Simulation summary

Y₂CuGe₄O₁₂ [P1̄, #2] by HSE → clamped-ion dielectric permittivity ε(∞) 3.22, n 1.79, double refraction 0.071, R (below Eg) 0.081, αe 25.5 Å³ per formula unit
Tl₂WO₄ [P3̄m1, #164], CB electrons by HSE06 with spin–orbit coupling → Seebeck coefficient α for a doping density of 1e+18/cm³ at 900 K -746 μV K⁻¹, Seebeck coefficient α for a doping density of 1e+19/cm³ at 900 K -548 μV K⁻¹, Seebeck coefficient α for a doping density of 1e+20/cm³ at 900 K -349 μV K⁻¹, Seebeck coefficient α for a doping density of 1e+21/cm³ at 900 K -152 μV K⁻¹
Zr₅CSb₃ [P6₃/mcm, #193] by PBEsol with spin–orbit coupling → energy of the highest-frequency phonon mode 77 meV
In2SnTe [I-42d], at 300 K by r2SCAN+rVV10 → κL along a 4.1 W/m·K, κL along b 4.1 W/m·K, lattice thermal conductivity along the c axis 3.7 W/m·K
KPO2NH [R-3] by r²SCAN → ΔHf -1.69 eV atom⁻¹
CaGa₂As₂ [R3̄m, #166], T/K = 600 by r²SCAN → κL along a 4.0 W/m·K, κL along b 4.0 W/m·K, lattice thermal conductivity along the c axis 3.4 W/m·K
ZnInGaTeSe3 [P1] by r²SCAN (remark: signs depend on the cell's orientation) → second-harmonic generation coefficient d14 -46.4 pm/V, second-harmonic generation coefficient d32 -8.53 pm/V, second-harmonic generation coefficient d22 -5.97 pm/V, second-harmonic generation coefficient d16 5.79 pm/V, second-harmonic generation coefficient d33 -4.59 pm/V, second-harmonic generation coefficient d23 -3.97 pm/V
MnCu₇ [Fm3̄m, #225], T/K = 600 by r²SCAN (remark: metallic, and in good metals electrons carry most of the heat; by PBEsol, their part is 86 W/(m K) at 300 K; the lattice part leaves out scattering by electrons, so may be too high) → phonon thermal conductivity (κph) 3.3 W/m·K, lattice contribution to thermal conductivity in the isotopically pure limit 3.3 W/m·K, κ_lat (grain size 100 nm) 3.1 W/m·K, lattice heat diffusivity 0.96 mm²/s, heat capacity at constant volume (Cv) 3.43 MJ/(m³ K), anharmonic phonon line width in % of frequency (heat-capacity-weighted average) 4.0
Li₂CuAs [P6₃/mmc, #194], CB electrons by r2SCAN with spin–orbit coupling (remark: The undoped crystal's own electrons and holes change the coefficient by 10 μV/K or more up to 10²⁰ per cm³ at 300 K, up to 10²⁰ at 600 K and up to 10²¹ at 900 K, and the second set's often at heavier doping and lower temperature too. Those values, of which some even have their sign reversed, hang on the overlap, and on giving electrons and holes the same relaxation time. r2SCAN can close a real gap. HSE06 gives these bands no gap) → Seebeck coefficient α for a doping density of 1e+18/cm³ at 300 K 23 μV K⁻¹, Seebeck coefficient α for a doping density of 1e+19/cm³ at 300 K 23 μV K⁻¹, Seebeck coefficient α for a doping density of 1e+20/cm³ at 300 K 24 μV K⁻¹, Seebeck coefficient α for a doping density of 1e+21/cm³ at 300 K -12 μV K⁻¹
MnSc₂SnO₆ [R3, #146], T/K = 600 by r2SCAN+U → cubic anharmonicity of the forces at classical thermal amplitudes as a percentage of the harmonic term 22, % of heat-carrying phonon scattering from 4ph processes 10, wave-like tunneling share of κL in percent 13
Ba₂Ca₂P₂S [I4/mmm, #139] by r2SCAN with spin–orbit coupling (remark: The undoped crystal's own electrons and holes change the coefficient by 10 μV/K or more up to 10¹⁹ per cm³ at 900 K, and the second set's often at heavier doping and lower temperature too. Those values hang on the gap, and on giving electrons and holes the same relaxation time. r2SCAN usually makes a gap too narrow. HSE06 gives these bands a gap of 1.13 eV) → Seebeck coefficient at zero doping and T = 600 K -270 μV K⁻¹, Seebeck coefficient at zero doping and T = 900 K -226 μV K⁻¹
MgZrNi₂Sb₂ [I4̄2d, #122] by r²SCAN (remark: signs depend on the cell's orientation) → e14 coefficient 0.13 C m⁻², e36 coefficient 0.14 C m⁻²